With HSE06 (partly with r2SCAN force constants) + T-matrix, we obtain for a substitutional Ce dopant (CeC) in cubic diamond (C) (charge-neutral) (remark: not checked against measurements; from a small supercell, whose images affect the defect strongly) a resonant phonon-scattering frequency of 4.1 THz.
Calculations on a substitutional P dopant (PGe) in diamond-cubic Ge (defect charge of +1) with PBEsol (partly with r2SCAN force constants) + T-matrix (remark: not checked against measurements; the host's gap nearly or wholly closes in this functional) yield a resonant phonon-scattering frequency of 3.3 THz.
With PBEsol (partly with r2SCAN force constants) + T-matrix, we obtain for zinc at the boron position in zinc-blende boron nitride (+1 charge state with 2 unpaired e⁻) (remark: not checked against measurements; the defect's scattering is probably a little low; a weak resonance can come from the cell's size; leaves out scattering by the defect's spin or reorientation; rough, as its spin state depends on the k-points) a resonant phonon-scattering frequency of 6.3 THz.
Calculations on a substitutional Gd dopant (GdSi) in Si-I (charge state +1, Gd relaxed off-center) with r2SCAN + T-matrix (remark: not checked against measurements) yield a resonant phonon-scattering frequency of 1.3 THz.
Calculations on a Ru-for-B substitution (RuB) in c-BP (defect charge of +1) with HSE06 (partly with r2SCAN force constants) + T-matrix (remark: not checked against measurements; from a small supercell, whose images affect the defect strongly) yield a resonant phonon-scattering frequency of 3.8 THz.
Calculations on interstitial O in zinc-blende GaP [F-43m] (neutral) with HSE06 (partly with r2SCAN force constants) + T-matrix (remark: not checked against measurements; rough, as an atom is too loosely held to be harmonic) yield a resonant phonon-scattering frequency of 1.4 THz.
With HSE06 (partly with r2SCAN force constants) + T-matrix, we obtain for a Na-for-C substitution (NaC) in 4H-SiC [P6_3mc] (4H polytype, hexagonal C site, charge state +3, Na relaxed off-center, resembling a vacancy-interstitial pair) (remark: not checked against measurements; the defect's scattering is probably a little low; a weak resonance can come from the cell's size; from a small supercell, whose images affect the defect strongly) a resonant phonon-scattering frequency of 2.9 THz.
With r2SCAN + T-matrix, we obtain for H on O's site in α-Al2O3 [R-3c] (charge -1, H relaxed off the site, like an interstitial beside a vacancy) (remark: not checked against measurements; the defect's scattering is probably a little low; a weak resonance can come from the cell's size) a resonant phonon-scattering frequency of 4.0 THz.
With PBEsol (partly with r2SCAN force constants) + T-matrix, we obtain for As on Zn's site in wurtzite ZnO [P63mc] (charge +1) (remark: not checked against measurements; the defect's scattering is probably a little low; a weak resonance can come from the cell's size; rough, as an atom is too loosely held to be harmonic; rough, as it relaxed to another structure than r2SCAN's; that move may be an artifact of one k-point) a resonant phonon-scattering frequency of 0.79 THz.
With r2SCAN + T-matrix, we obtain for a W-for-Ga substitution (WGa) in monoclinic Ga2O3 (octahedral Ga site, +3 charge state) (remark: not checked against measurements; the defect's scattering is probably a little low; a weak resonance can come from the cell's size; the change in the bonds probably reaches beyond the atoms calculated) a resonant phonon-scattering frequency of 1.6 THz.
With r2SCAN + T-matrix, we obtain for a Sn-for-Al substitution (SnAl) in B3 AlAs (defect charge of +1) (remark: not checked against measurements; the defect's scattering is probably a little low; a weak resonance can come from the cell's size) a resonant phonon-scattering frequency of 2.1 THz.
Calculations on H in an interstitial position (H_{i}) in wurtzite GaN (defect charge of +1) with PBEsol (partly with r2SCAN force constants) + T-matrix (remark: not checked against measurements; the defect's scattering is probably a little low; a weak resonance can come from the cell's size; rough, as an atom is too loosely held to be harmonic) yield a resonant phonon-scattering frequency of 2.2 THz.
Calculations on a W-for-Si substitution (WSi) in zinc blende Ge0.5Si0.5 [F-43m] (ordered host lattice, charge-neutral defect, N↑ − N↓ = 2) with HSE06 (partly with r2SCAN force constants) + T-matrix (remark: not checked against measurements; leaves out scattering by the defect's spin or reorientation; from a small supercell, whose images affect the defect strongly; the real, disordered material conducts heat much less well) yield a resonant phonon-scattering frequency of 1.9 THz.
With HSE06 (partly with r2SCAN force constants) + T-matrix, we obtain for a Li-for-In substitution (LiIn) in zinc blende InAs (defect charge of -2) (remark: not checked against measurements; the defect's scattering is probably a little low; a weak resonance can come from the cell's size; the change in the bonds probably reaches beyond the atoms calculated) a resonant phonon-scattering frequency of 2.5 THz.
With PBEsol (partly with r2SCAN force constants) + T-matrix, we obtain for Gd on Mg's site in MgO [Fm-3m] (charge +1) (remark: not checked against measurements; the defect's scattering is probably a little low; a weak resonance can come from the cell's size) a resonant phonon-scattering frequency of 3.7 THz.
With HSE06 (partly with r2SCAN force constants) + T-matrix, we obtain for a Hf-for-Ga substitution (HfGa) in cubic GaAs (defect charge of +1) (remark: not checked against measurements; the defect's scattering is probably a little low; a weak resonance can come from the cell's size; from a small supercell, whose images affect the defect strongly) a resonant phonon-scattering frequency of 1.7 THz.
With HSE06 (partly with r2SCAN force constants) + T-matrix, we obtain for Fe in an interstitial position (Fe_{i}) in bixbyite In2O3 (+3 charge state with 5 unpaired e⁻) (remark: not checked against measurements; the defect's scattering is probably a little low; a weak resonance can come from the cell's size; leaves out scattering by the defect's spin or reorientation) a resonant phonon-scattering frequency of 1.4 THz.
Calculations on a H-for-O substitution (HO) in α-BeO (defect charge of +1) with r2SCAN + T-matrix (remark: not checked against measurements; the defect's scattering is probably a little low; a weak resonance can come from the cell's size) yield a resonant phonon-scattering frequency of 6.2 THz.
With PBEsol (partly with r2SCAN force constants) + T-matrix, we obtain for Ti on B's site in cubic BAs [F-43m] (neutral, 1 unpaired electron, Ti relaxed off the site, like an interstitial beside a vacancy) (remark: not checked against measurements; leaves out scattering by the defect's spin or reorientation; rough, as its electronic state depends on the k-points; sensitive to a small gap between the defect's levels) a resonant phonon-scattering frequency of 2.3 THz.
With r2SCAN + T-matrix, we obtain for a Sc-for-Si substitution (ScSi) in beta-Si3N4 (defect charge of -1) (remark: not checked against measurements; the defect's scattering is probably a little low; a weak resonance can come from the cell's size; this method makes the pure crystal's conductivity far too high) a resonant phonon-scattering frequency of 4.8 THz.
With r2SCAN + T-matrix, we obtain for a B-for-Ga substitution (BGa) in zinc blende GaSb (charge-neutral) (remark: not checked against measurements) a resonant phonon-scattering frequency of 2.8 THz.
Calculations on a N-for-P substitution (NP) in zinc blende InP (charge-neutral) with PBEsol (partly with r2SCAN force constants) + T-matrix (remark: not checked against measurements) yield a resonant phonon-scattering frequency of 2.8 THz.
Calculations on a vacancy on O's site in ZnInGaO4 [R3m] (ordered model, (1 Zn + 3 In)-coordinated O site, charge +2) with PBEsol (partly with r2SCAN force constants) + T-matrix (remark: not checked against measurements; the defect's scattering is probably a little low; a weak resonance can come from the cell's size; the real, disordered material conducts heat much less well; a lower structure may have been missed; this charge state may not be the stable one) yield a resonant phonon-scattering frequency of 2.2 THz.